Calculated properties

At the r2SCAN meta-GGA level, SrInAsO in P63mc, hexagonal shows a mean phonon frequency (Sr) of 117 cm-1, a mean phonon frequency (In) of 137 cm-1, a mean phonon frequency (As) of 160 cm-1 and a mean phonon frequency (O) of 341 cm-1.

At the r²SCAN+rVV10 level, stannite Ag2ZnSnTe4 shows a mean phonon frequency (Ag) of 83 cm-1, a mean phonon frequency (Zn) of 129 cm-1, a mean phonon frequency (Sn) of 126 cm-1 and a mean phonon frequency (Te) of 108 cm-1.

According to r2SCAN meta-GGA, Ba6PtRu2O12Cl2 in P-3m1, trigonal has a mean phonon frequency (Ba) of 95 cm-1, a mean phonon frequency (Pt) of 194 cm-1, a mean phonon frequency (Ru) of 264 cm-1, a mean phonon frequency (O) of 390 cm-1 and a mean phonon frequency (Cl) of 109 cm-1.

At the r2SCAN meta-GGA level, WCo3 in Pmmn, orthorhombic shows a mean phonon frequency (W) of 133 cm-1 and a mean phonon frequency (Co) of 222 cm-1.

According to r2SCAN meta-GGA, LiInSi2O6 in C2/c, monoclinic has a mean phonon frequency (Li) of 361 cm-1, a mean phonon frequency (In) of 178 cm-1, a mean phonon frequency (Si) of 590 cm-1 and a mean phonon frequency (O) of 509 cm-1.

At the r²SCAN+rVV10 level, BaCaMgAsP in Cmc21, orthorhombic shows a mean phonon frequency (Ba) of 82 cm-1, a mean phonon frequency (Ca) of 177 cm-1, a mean phonon frequency (Mg) of 243 cm-1, a mean phonon frequency (As) of 140 cm-1 and a mean phonon frequency (P) of 216 cm-1.

According to r²SCAN+rVV10, ZnC6H2O4N2·2H2O in P-1, triclinic has a mean phonon frequency (Zn) of 165 cm-1, a mean phonon frequency (C) of 921 cm-1, a mean phonon frequency (O) of 470 cm-1, a mean phonon frequency (N) of 751 cm-1 and a mean phonon frequency (H) of 1678 cm-1.

According to r2SCAN meta-GGA, Mn3Ni5 in Cmmm, orthorhombic has a mean phonon frequency (Mn) of 215 cm-1 and a mean phonon frequency (Ni) of 202 cm-1.

According to r2SCAN meta-GGA, L10 FeAu has a mean phonon frequency (Fe) of 162 cm-1 and a mean phonon frequency (Au) of 98 cm-1.

According to r2SCAN meta-GGA, ZnGaAlF6 in P312, trigonal has a mean phonon frequency (Zn) of 187 cm-1, a mean phonon frequency (Ga) of 65 cm-1, a mean phonon frequency (Al) of 449 cm-1 and a mean phonon frequency (F) of 304 cm-1.

At the r²SCAN+U level, BaNiNpO6 in C2, monoclinic shows a mean phonon frequency (Ba) of 91 cm-1, a mean phonon frequency (Ni) of 265 cm-1, a mean phonon frequency (Np) of 166 cm-1 and a mean phonon frequency (O) of 384 cm-1.

According to r2SCAN meta-GGA, calciborite (CaB2O4) has a mean phonon frequency (Ca) of 233 cm-1, a mean phonon frequency (B) of 884 cm-1 and a mean phonon frequency (O) of 556 cm-1.